First-principles data

rev-vdW-DF2 gives WMoTe4 [P-3m1] (+1.5% biaxial strain in the (0001) plane) a volume of 26 Å³/atom.